Calculated properties

AgCu<sub>2</sub>InBi<sub>2</sub> in P-4m2, no. 115 by PET-OMat-S (machine-learned potential) → elastic constant C<sub>44</sub> 16.11 GPa, maximum phonon frequency at Γ (simulation cell) 138.2 cm-1, ν<sub>H</sub> 0.365, v<sub>L</sub> (polycrystal) 2.975 km s⁻¹, transverse elastic wave velocity in the polycrystal 1.372 km s⁻¹, θ<sub>D</sub> from the mean sound velocity 162.0 K
Ag<sub>2</sub>SnAs<sub>2</sub> in P-3m1, no. 164 by SevenNet-0 (machine-learned potential) → elastic constant C<sub>44</sub> 27.23 GPa, maximum phonon frequency at Γ (simulation cell) 146.9 cm-1, ν<sub>H</sub> 0.367, v<sub>L</sub> (polycrystal) 3.337 km s⁻¹, transverse elastic wave velocity in the polycrystal 1.529 km s⁻¹, θ<sub>D</sub> from the mean sound velocity 181.5 K
Ga<sub>2</sub>B<sub>2</sub>P<sub>3</sub>Sb in P3m1, no. 156 by MACE-MPA-0 (machine-learned potential) → elastic constant C<sub>44</sub> 0.83 GPa, maximum phonon frequency at Γ (simulation cell) 531.5 cm-1, ν<sub>H</sub> 0.357
Hf<sub>2</sub>NiCu<sub>3</sub>Ga<sub>2</sub> in P3m1, no. 156 by PET-OMat-S (machine-learned potential) → elastic constant C<sub>44</sub> 63.76 GPa, maximum phonon frequency at Γ (simulation cell) 229.5 cm-1, ν<sub>H</sub> 0.310, v<sub>L</sub> (polycrystal) 4.558 km s⁻¹, transverse elastic wave velocity in the polycrystal 2.393 km s⁻¹, θ<sub>D</sub> from the mean sound velocity 323.4 K
Sc<sub>2</sub>ZrO in P6<sub>3</sub>/mmc, no. 194 by SevenNet-l3i5 (machine-learned potential) (remark: doubtful: it relaxed to a cell whose proportions differ from the given one's by over 8%) → elastic constant C<sub>44</sub> 27.17 GPa, ν<sub>H</sub> 0.332, v<sub>L</sub> (polycrystal) 5.272 km s⁻¹, transverse elastic wave velocity in the polycrystal 2.644 km s⁻¹, θ<sub>D</sub> from the mean sound velocity 350.5 K
ZrTiSi in P4/nmm, no. 129, 1/1 SL by PET-MAD-S 1.6 (machine-learned potential) → elastic constant C<sub>44</sub> 55.48 GPa, maximum phonon frequency at Γ (simulation cell) 370.0 cm-1, ν<sub>H</sub> 0.314
Fe<sub>3</sub>CoIn<sub>4</sub> in P4/mmm, no. 123 by SevenNet-l3i5 (machine-learned potential) → elastic constant C<sub>44</sub> 62.98 GPa, maximum phonon frequency at Γ (simulation cell) 203.4 cm-1, ν<sub>H</sub> 0.410
MgP<sub>2</sub> in I4<sub>1</sub>22, no. 98 by MACE-MPA-0 (machine-learned potential) → elastic constant C<sub>44</sub> 18.77 GPa, maximum phonon frequency at Γ (simulation cell) 347.9 cm-1, ν<sub>H</sub> 0.371
IrCoGe in P4/nmm by PET-OMat-S (machine-learned potential) → elastic constant C<sub>44</sub> 3.27 GPa, maximum phonon frequency at Γ (simulation cell) 286.9 cm-1, ν<sub>H</sub> 0.435
FrKAgAuTe<sub>2</sub> in P-3m1, no. 164, 2/2 SL by PET-MAD-S 1.6 (machine-learned potential) → elastic constant C<sub>44</sub> 9.88 GPa, ν<sub>H</sub> 0.286, v<sub>L</sub> (polycrystal) 2.603 km s⁻¹, transverse elastic wave velocity in the polycrystal 1.425 km s⁻¹, θ<sub>D</sub> from the mean sound velocity 144.5 K
HfZrSiGeSe<sub>8</sub> in I-4, no. 82, 1/1 SL by PET-OMAD-S (machine-learned potential) → elastic constant C<sub>44</sub> 16.09 GPa, maximum phonon frequency at Γ (simulation cell) 346.7 cm-1, ν<sub>H</sub> 0.363, v<sub>L</sub> (polycrystal) 4.285 km s⁻¹, transverse elastic wave velocity in the polycrystal 1.989 km s⁻¹, θ<sub>D</sub> from the mean sound velocity 238.5 K
Yb2Eu2Bi2O in I4/mmm, 1 + 1 superlattice by SevenNet-l3i5 (machine-learned potential) → elastic constant C<sub>44</sub> 11.19 GPa, maximum phonon frequency at Γ (simulation cell) 269.4 cm-1, ν<sub>H</sub> 0.333, v<sub>L</sub> (polycrystal) 2.812 km s⁻¹, transverse elastic wave velocity in the polycrystal 1.408 km s⁻¹, θ<sub>D</sub> from the mean sound velocity 155.5 K